First-principles data

- trigonal Au2Cu3InSn6 (P-3m1, no. 164), (10-10) facet, 7.4 Å film: r2SCAN meta-GGA (remark: doubtful) electronic DOS in a window of about ±0.2 eV centered on the Fermi energy 0.348 states/eV per atom
- cubic MgHfPtPd (F-43m, no. 216), (110) facet, 4.6 Å film: r²SCAN+SOC electronic DOS in a window of about ±0.2 eV centered on the Fermi energy 0.632 states/eV per atom
- orthorhombic Ba3Pb5 (Cmcm, no. 63), (100) facet, 11.1 Å film: r²SCAN+SOC electronic DOS in a window of about ±0.2 eV centered on the Fermi energy 0.621 states/eV per atom
- monoclinic Zr3Nb2N5 (C2/m, no. 12), (100) facet, 4.6 Å film: HSE06 hybrid DFT electronic DOS in a window of about ±0.2 eV centered on the Fermi energy 0.469 states/eV per atom
- tetragonal Cr4Al (I4/m, no. 87), (110) facet, 18.1 Å film: DFT (PBEsol) electronic DOS in a window of about ±0.2 eV centered on the Fermi energy 0.650 states/eV per atom
- hexagonal MgScGa (P63/mmc, no. 194), (10-10) facet, 8.2 Å film: r2SCAN meta-GGA electronic DOS in a window of about ±0.2 eV centered on the Fermi energy 0.973 states/eV per atom
- hexagonal SrZnGa (P63/mmc, no. 194), (11-20) facet, 6.8 Å film: DFT (PBEsol) (remark: doubtful) electronic DOS in a window of about ±0.2 eV centered on the Fermi energy 0.916 states/eV per atom
- Hf3VS2Se6 (Cm), sheet, 1 layer: rVV10 electronic DOS in a window of about ±0.2 eV centered on the Fermi energy 0.425 states/eV per atom, spin polarization P close to the Fermi level 84.88 %, maximum site-projected spin moment 1.220 μB
- hexagonal MgTi2C (P63/mmc, no. 194), (11-20) facet, 7.7 Å film: DFT (PBEsol) electronic DOS in a window of about ±0.2 eV centered on the Fermi energy 0.978 states/eV per atom
- hexagonal Pd3Au3Ag (P63/m, no. 176), (10-10) facet, 12.9 Å film: r²SCAN+SOC electronic DOS in a window of about ±0.2 eV centered on the Fermi energy 0.537 states/eV per atom
- Pt5Ag6, (100) film, about 9 Å thick ({211} on the underlying cubic axes), with Pd for the outermost Pt: vdW-DF-cx electronic DOS in a window of about ±0.2 eV centered on the Fermi energy 0.507 states/eV per atom
- MoSi2 (Pnma), (001) surface, 4.2 Å film: HISS electronic DOS in a window of about ±0.2 eV centered on the Fermi energy 0.186 states/eV per atom
- cubic IrRhIn2 (Fm-3m, no. 225), (110) facet, 9.1 Å film: HSE06 hybrid DFT (remark: doubtful) electronic DOS in a window of about ±0.2 eV centered on the Fermi energy 0.355 states/eV per atom
- tetragonal Sc6C2Bi3 (I4/mmm, no. 139), (101) facet, 4.3 Å film: r²SCAN+SOC electronic DOS in a window of about ±0.2 eV centered on the Fermi energy 0.860 states/eV per atom
- Ta2W4Mo (Cm), (010) surface, 6.7 Å film: r2SCAN meta-GGA electronic DOS in a window of about ±0.2 eV centered on the Fermi energy 0.899 states/eV per atom
- monoclinic Ta9Nb2 (C2/m, no. 12), (110) facet, 8.9 Å film: v2-sregTM electronic DOS in a window of about ±0.2 eV centered on the Fermi energy 1.193 states/eV per atom
- monoclinic SrFeN2 (P21/c, no. 14), (110) facet, 8.8 Å film: r²SCAN+rVV10 electronic DOS in a window of about ±0.2 eV centered on the Fermi energy 0.519 states/eV per atom
- hexagonal Ti4AlSiN2 (P-6m2, no. 187), (11-20) facet, 4.4 Å film: r2SCAN meta-GGA electronic DOS in a window of about ±0.2 eV centered on the Fermi energy 0.705 states/eV per atom
- tetragonal CaY5Ru4 (P4/mmm, no. 123), (101) facet, 10.0 Å film: DFT (PBEsol) electronic DOS in a window of about ±0.2 eV centered on the Fermi energy 0.947 states/eV per atom
- rhombohedral CaPdCuZn (R3m, no. 160), (11-20) facet, 4.3 Å film: r2SCAN meta-GGA electronic DOS in a window of about ±0.2 eV centered on the Fermi energy 0.385 states/eV per atom
- tetragonal MgZr2Ir3 (P4/mmm, no. 123), (101) facet, 12.4 Å film: HSE06 hybrid DFT electronic DOS in a window of about ±0.2 eV centered on the Fermi energy 0.360 states/eV per atom
- rhombohedral Ag6Al (R-3, no. 148), (11-20) facet, 11.3 Å film: DFT (PBEsol) electronic DOS in a window of about ±0.2 eV centered on the Fermi energy 0.317 states/eV per atom
- trigonal Cu2Al (P-3m1, no. 164): MS-B86bl electronic DOS in a window of about ±0.2 eV centered on the Fermi energy 0.221 states/eV per atom
- orthorhombic Mn2PtPd (Pmmm, no. 47), (110) facet, 8.9 Å film: MS1 (remark: not the ground state) electronic DOS in a window of about ±0.2 eV centered on the Fermi energy 0.370 states/eV per atom, spin polarization P close to the Fermi level -28.71 %, maximum site-projected spin moment 4.211 μB
- tetragonal Nb5Mo (P4/mmm, no. 123): r2SCAN meta-GGA electronic DOS in a window of about ±0.2 eV centered on the Fermi energy 1.134 states/eV per atom
- tetragonal Ti2Mo (I4/mmm, no. 139), (001) facet, 9.4 Å film: r2SCAN meta-GGA electronic DOS in a window of about ±0.2 eV centered on the Fermi energy 1.388 states/eV per atom
- tetragonal MnPt7Si2 (I4/mmm, no. 139), (100) facet, 3.9 Å film: HSE06 hybrid DFT (remark: not the ground state) electronic DOS in a window of about ±0.2 eV centered on the Fermi energy 0.269 states/eV per atom, spin polarization P close to the Fermi level -11.82 %, maximum site-projected spin moment 4.456 μB
- rhombohedral RhPt (R-3m, no. 166): r²SCAN+SOC electronic DOS in a window of about ±0.2 eV centered on the Fermi energy 1.557 states/eV per atom, mean carrier speed at the Fermi energy 3.700 10⁵ m/s
- monoclinic YNiZn3 (P21/m, no. 11): HSE06 hybrid DFT electronic DOS in a window of about ±0.2 eV centered on the Fermi energy 0.499 states/eV per atom
- orthorhombic Ag7Al3 (Pmm2, no. 25), (110) facet, 4.7 Å film: r²SCAN+D3(BJ) (remark: doubtful) electronic DOS in a window of about ±0.2 eV centered on the Fermi energy 0.304 states/eV per atom
- tetragonal W2Mo5 (I4/mmm, no. 139), (101) facet, 9.3 Å film: r2SCAN meta-GGA (remark: doubtful) electronic DOS in a window of about ±0.2 eV centered on the Fermi energy 0.746 states/eV per atom
- tetragonal Y4Sc3 (I4/mmm, no. 139), (101) facet, 6.8 Å film: r2SCAN meta-GGA electronic DOS in a window of about ±0.2 eV centered on the Fermi energy 1.902 states/eV per atom